DFT results

| Formula | Symmetry | Case | Method | Remark | Result |
|---|---|---|---|---|---|
| m-zirconia | - | zirconium-site silicon, neutral charge state, relaxed off-site Si, defect density 1e20 cm^-3 | PBEsol (partly with r2SCAN force constants) + T-matrix and Boltzmann transport | the same calculation in r2SCAN missed its lab check; the host's anharmonic force constants fit less well than usual | mean phonon-defect scattering rate from the force-constant change alone (1.5 THz) 8.7 ns⁻¹; mean phonon-defect scattering rate from the force-constant change alone (2 THz) 61 ns⁻¹; mean phonon-defect scattering rate from the force-constant change alone (3 THz) 130 ns⁻¹; mean phonon-defect scattering rate from the force-constant change alone (4 THz) 130 ns⁻¹; mean phonon-defect scattering rate from the force-constant change alone (6 THz) 150 ns⁻¹; mean phonon-defect scattering rate from the force-constant change alone (8 THz) 180 ns⁻¹ |
| indium gallium zinc oxide | R3m | gallium-site platinum, ordered cell, neutral defect with 1 unpaired spin, defect density 1e20 cm⁻³ | HSE06 (partly with r2SCAN force constants) + T-matrix and Boltzmann transport | the same calculation in r2SCAN missed its lab check; leaves out scattering by the defect's spin or reorientation; the real, disordered material conducts heat much less well | mean phonon-defect scattering rate from the force-constant change alone (0.5 THz) 0.036 ns⁻¹; mean phonon-defect scattering rate from the force-constant change alone (1 THz) 0.62 ns⁻¹; mean phonon-defect scattering rate from the force-constant change alone (1.5 THz) 4.0 ns⁻¹; mean phonon-defect scattering rate from the force-constant change alone (2 THz) 24 ns⁻¹; mean phonon-defect scattering rate from the force-constant change alone (3 THz) 47 ns⁻¹; mean phonon-defect scattering rate from the force-constant change alone (4 THz) 39 ns⁻¹ |